DFT results

With r2SCAN+rVV10, we obtain for Al2 Ni1 Sr1 (R3m) a density of states N(E) averaged over approximately EF ± 0.2 eV of 0.600 states/eV per atom and a ⟨vF⟩ of 4.370 10⁵ m/s.
Calculations on Zr4RuRh (P4/mmm) with optB88-vdW yield a density of states N(E) averaged over approximately EF ± 0.2 eV of 0.793 states/eV per atom.
Calculations on Ag4 Al2 Mg1(0001) surface (R-3m) (slab thickness = 20.8 Å) with PBEsol+SOC yield a density of states N(E) averaged over approximately EF ± 0.2 eV of 0.278 states/eV per atom.
With HSEsol, we obtain for Ag3 Mg4 Sn1(11-20) surface (R-3m) (slab thickness = 11.8 Å) a density of states N(E) averaged over approximately EF ± 0.2 eV of 0.309 states/eV per atom.